First-principles data

Crystal & Space group & System & Theory & Remark & Surface energy [J/m²] \\
\hline
LiAuC2(11-20) & P-6m2 & film thickness 5.6 Å & DFT-r2SCAN & - & 0.3 \\
Sr2Ga3(001) & Cmcm & film thickness 10.8 Å & DFT-r2SCAN & - & 0.9 \\
LaPdCd(10-10) & P-62m & film thickness 19.8 Å & PET-OMat-S (machine-learned potential) & - & 0.9 \\
NbVB & I4/mmm & (001) surface, 19.5 Å film & WC & doubtful: it includes the strain energy of another functional's geometry & 3.3 \\
BaSr2Fe2O6(101) & I4/mmm & film thickness 11.3 Å & DFT-PBEsol & not the ground state & 0.7 \\
NaLi2LaP2(11-20) & P-3m1 & film thickness 10.7 Å & r2SCAN+SOC & doubtful: it includes the strain energy of another functional's geometry & 1.0 \\
MgAu3Zn4 & C2/m & (010) surface, 5.5 Å film & DFT-HSE06 & doubtful: it includes the strain energy of another functional's geometry & 1.1 \\
K2Pt(111) & Fm-3m & film thickness 8.6 Å & DFT-HSE06 & - & 0.2 \\
ordered Ga0.6Al0.4Sb(100) & C2 & film thickness 4.8 Å & PET-MAD-S 1.6+D3(BJ) (machine-learned potential) & - & 1.0 \\
Ir2Si(001) & Pnma & film thickness 15.3 Å & DFT-HSE06 & doubtful: it includes the strain energy of another functional's geometry & 2.3 \\
YPdNiIn(110) & F-43m & film thickness 7.0 Å & DFT-r2SCAN & - & 1.1 \\
V2Cr2GaSe8(110) & Imm2 & film thickness 10.1 Å & CHGNet 0.3.0 (machine-learned potential) & - & 0.1 \\
RbY2TlS4(11-20) & P-6m2 & film thickness 8.0 Å & DFT-r2SCAN & - & 0.6 \\
Ta5Mo4Pt(110) & P4/mmm & film thickness 6.8 Å & DFT-r2SCAN & - & 2.8 \\
ordered Hg0.5Zn0.5S(010) & Pmn2_1 & film thickness 8.0 Å & DFT (LDA) & doubtful: it includes the strain energy of another functional's geometry & 0.5 \\
Ti2Ni(010) & Cmcm & film thickness 8.6 Å & DFT-r2SCAN & - & 2.3 \\
ordered CaIrGa0.5Al0.5(001) & C2/c & film thickness 4.2 Å & r2SCAN+D3(BJ)+SOC & doubtful: it includes the strain energy of another functional's geometry & 1.3 \\
La3PdSn3Ge2(10-10) & P-62m & film thickness 6.6 Å & DFT-HSE06 & doubtful: it includes the strain energy of another functional's geometry & 0.7 \\
MnBiO4 & Cmmm & (010) surface, 13.5 Å film & DFT-PBEsol & - & 0.6 \\
CaZnAs & C2/m & (001) surface, 12.7 Å film & DFT-HSE06 & doubtful: it includes the strain energy of another functional's geometry & 0.5 \\
LuCuSi(11-20) & P6_3/mmc & film thickness 4.1 Å & optB88-vdW & doubtful: it includes the strain energy of another functional's geometry & 1.6 \\
LaMnTiGe2 & I-4m2 & (100) surface, 8.1 Å film & DFT-r2SCAN & doubtful: it includes the strain energy of another functional's geometry & 1.6 \\
YScCS(11-20) & R3m & film thickness 8.9 Å & r2SCAN+D3(BJ)-ATM & - & 2.0 \\
ordered W1.5Mo1.5Al(10-10) & R32 & film thickness 4.0 Å & DFT-HSE06 & doubtful: it includes the strain energy of another functional's geometry & 3.0 \\